DFT results

beta-Si3N4 (P63/m), C on N's site next to interstitial O, charge +1, on the N site with 3 Si at 1.73 Å, atom: O with 1 C at 1.24 Å and 1 Si at 1.62 Å, part of the defect by PBEsol ΔSCF on r²SCAN geometries (remark: such values missed their lab check; less sure, as charge may have moved towards the hole) → O 1s core-level binding energy shift relative to substitutional O on the N site in charge state +1 -0.46 eV